Calculated properties

formula & space group & theory & mean atomic volume [A^3/atom] \\
\hline
TaNbMo & P3m1 & PBEsol & 16.7 \\